Computed values

According to MGGAC, In substituting for Ge in Sc4GeTe3 (Cmmm) (1 in 4) has a near-Fermi-level density of states (DOS, window half-width ≈ 0.4 eV) of 0.449 states/eV per atom.

According to r²SCAN+SOC, PdTe2 (P-3m1) has a near-Fermi-level density of states (DOS, window half-width ≈ 0.4 eV) of 0.481 states/eV per atom.

At the HSE level, a neutral Pd vacancy (12-fold site) in tetragonal CaYPd5Si2 (P4/mmm, No. 123) (supercell size: 36 atoms) shows a near-Fermi-level density of states (DOS, window half-width ≈ 0.4 eV) of 0.377 states/eV per atom.

According to MS1, tetragonal TiAl2 (I41/amd, No. 141) has a near-Fermi-level density of states (DOS, window half-width ≈ 0.4 eV) of 0.420 states/eV per atom.

At the HSE level, an In-for-Tl substitution in orthorhombic Li2Tl (Cmcm, No. 63) (1 of 12 replaced) shows a near-Fermi-level density of states (DOS, window half-width ≈ 0.4 eV) of 0.259 states/eV per atom.

According to HSE, trigonal Ti15BiGa8N8 (P3m1, No. 156) has a near-Fermi-level density of states (DOS, window half-width ≈ 0.4 eV) of 0.349 states/eV per atom.

At the BEEF-vdW level, tetragonal ordered Ba0.75Ca0.25Mg (P4/mmm, No. 123) shows a near-Fermi-level density of states (DOS, window half-width ≈ 0.4 eV) of 0.976 states/eV per atom.

According to GGA-PBEsol, a neutral O vacancy (next to 2 Bi and 1 Pt) in NiPtBi2O8 (P2/m) (24-atom cell) has a near-Fermi-level density of states (DOS, window half-width ≈ 0.4 eV) of 0.411 states/eV per atom, a DOS spin polarization near E_F of -3.82 %, a net spin magnetic moment per cell of 1.226 μB and a highest spin magnetic moment among all atomic sites of 0.814 μB.

According to GGA-PBEsol, a Ni-for-Si substitution (4-fold site) in tetragonal Ca2MgPt4Si3 (P-4m2, No. 115) (1 of 12 replaced) has a near-Fermi-level density of states (DOS, window half-width ≈ 0.4 eV) of 0.530 states/eV per atom.

According to GGA-PBEsol, a Ge-for-Ga substitution (next to 4 Ni and 8 Rh) in tetragonal Rh4NiAuGa2 (P4/mmm, No. 123) (1 of 8 replaced) has a near-Fermi-level density of states (DOS, window half-width ≈ 0.4 eV) of 0.996 states/eV per atom, a DOS spin polarization near E_F of -9.63 %, a net spin magnetic moment per cell of 6.357 μB and a highest spin magnetic moment among all atomic sites of 0.705 μB.

According to HSE, neutral antisite Ga on the Mg sublattice in tetragonal Mg2TiGa (P4/mmm, No. 123) (supercell size: 32 atoms) has a near-Fermi-level density of states (DOS, window half-width ≈ 0.4 eV) of 0.404 states/eV per atom.

At the HSE level, Nb substituting for Zr in ZrNiGa (P-62m) (1 in 9) shows a near-Fermi-level density of states (DOS, window half-width ≈ 0.4 eV) of 0.311 states/eV per atom.

At the r²SCAN+D3(BJ)-ATM+SOC level, a neutral Cu vacancy (8-fold site) in tetragonal TaCu3 (P4/mmm, No. 123) (supercell size: 32 atoms) shows a near-Fermi-level density of states (DOS, window half-width ≈ 0.4 eV) of 0.575 states/eV per atom.

According to PBEsol+SOC, Fe4RuCo4Ni (Pm) has a near-Fermi-level density of states (DOS, window half-width ≈ 0.4 eV) of 0.998 states/eV per atom, a highest spin magnetic moment among all atomic sites of 2.711 μB and a maximum absolute site-resolved orbital moment m_orb of 0.066 μB.

At the r²SCAN level, Pt substituting for Ag (site 1 of 3) in Ba2Ag4Zn3Ga (C222) (1 in 12) shows a near-Fermi-level density of states (DOS, window half-width ≈ 0.4 eV) of 0.470 states/eV per atom.

At the r²SCAN level, orthorhombic TaNb2HfO8 (Pmmm, No. 47) shows a near-Fermi-level density of states (DOS, window half-width ≈ 0.4 eV) of 0.415 states/eV per atom.

At the HSE level, tetragonal Y2Ir3PdGa4 (P-4m2, No. 115) shows a near-Fermi-level density of states (DOS, window half-width ≈ 0.4 eV) of 0.433 states/eV per atom.

According to HSE12, a Nb-for-Ta substitution in rhombohedral Ta2RhC (R-3m, No. 166) (1 of 14 replaced) has a near-Fermi-level density of states (DOS, window half-width ≈ 0.4 eV) of 0.339 states/eV per atom.

At the optB88-vdW level, cubic BaMoO3 shows a near-Fermi-level density of states (DOS, window half-width ≈ 0.4 eV) of 0.432 states/eV per atom.

At the r²SCAN level, a La-for-Ba substitution in hexagonal BaPd5 (P6/mmm, No. 191) (1 of 6 replaced) shows a near-Fermi-level density of states (DOS, window half-width ≈ 0.4 eV) of 0.815 states/eV per atom.

According to HLE17, Sb4As2SeS2 (C2/m) has a near-Fermi-level density of states (DOS, window half-width ≈ 0.4 eV) of 0.135 states/eV per atom.

According to r²SCAN+SOC, a neutral Hf-on-In antisite in Hf6PtIn2 (P-62m) (27-atom cell) has a near-Fermi-level density of states (DOS, window half-width ≈ 0.4 eV) of 0.807 states/eV per atom.

According to r²SCAN, a neutral Ta vacancy in a sheet of PtTa2Se6 (27-atom cell) has a near-Fermi-level density of states (DOS, window half-width ≈ 0.4 eV) of 0.197 states/eV per atom.

At the GGA-PBEsol level, In substituting for Zn in AuCu4Zn4 (I4/mmm) (1 in 12) shows a near-Fermi-level density of states (DOS, window half-width ≈ 0.4 eV) of 0.276 states/eV per atom.

At the HSE level, tetragonal Pd5Ag (P4/mmm, No. 123) shows a near-Fermi-level density of states (DOS, window half-width ≈ 0.4 eV) of 0.918 states/eV per atom.

According to OFR2, a Cd-for-Pd substitution (site 4 of 4) in tetragonal Nb2Pd9In (P4/mmm, No. 123) (1 of 18 replaced) has a near-Fermi-level density of states (DOS, window half-width ≈ 0.4 eV) of 0.811 states/eV per atom.

According to vdW-DF-cx, hexagonal Ca3CoIn3Sn2 (P-62m, No. 189) has a near-Fermi-level density of states (DOS, window half-width ≈ 0.4 eV) of 0.543 states/eV per atom.

According to r²SCAN, monoclinic Zr4Nb2C3N3 (C2/m, No. 12) has a near-Fermi-level density of states (DOS, window half-width ≈ 0.4 eV) of 0.248 states/eV per atom.

At the GGA-PBEsol level, a neutral Cu vacancy (site 2 of 3) in hexagonal AuCu6Sn5 (P-6m2, No. 187) (supercell size: 36 atoms) shows a near-Fermi-level density of states (DOS, window half-width ≈ 0.4 eV) of 0.380 states/eV per atom.

According to r²SCAN, a Hf-for-Sc substitution (site 1 of 4) in tetragonal Sc9ZrIn2 (P4/mmm, No. 123) (1 of 18 replaced) has a near-Fermi-level density of states (DOS, window half-width ≈ 0.4 eV) of 1.280 states/eV per atom.

According to r²SCAN, neutral antisite Ni on the Fe sublattice (site 3 of 3) in orthorhombic Fe3PtNi4 (Pmmm, No. 47) (supercell size: 32 atoms) has a near-Fermi-level density of states (DOS, window half-width ≈ 0.4 eV) of 0.720 states/eV per atom, a DOS spin polarization near E_F of -58.20 %, a net spin magnetic moment per cell of 46.67 μB and a highest spin magnetic moment among all atomic sites of 3.218 μB.

According to r²SCAN, Re substituting for Ti in Ti3Se4 (P63/m) (1 in 12) has a near-Fermi-level density of states (DOS, window half-width ≈ 0.4 eV) of 0.604 states/eV per atom.